Computed values

formula & space group & case & method & result \\
\hline
C interstitial at the (5̄ 3̄ 4)/(3̄ 2 1) asymmetric GB (31°) of θ-CuAl₂ & - & position 2 in the MLIP stability order of 95 sites (most stable = 1), coverage of 0.91 solute atoms per nm² & r2SCAN & shortest C-Al contact 2.00 Å; Voronoi cell volume of the C solute 10.1 Å3 \\
Al3Sc & Pm-3m & C trapped at a vacancy of Al, C next to 3 Al and 2 Sc & r2SCAN & nearest C–Al separation 1.97 Å; nearest C–Sc separation 2.14 Å; offset of the carbon atom from the closest occupied aluminum site (perfect-crystal position) 1.94 Å; C displacement from the center of the nearest Al vacancy 2.1 Å \\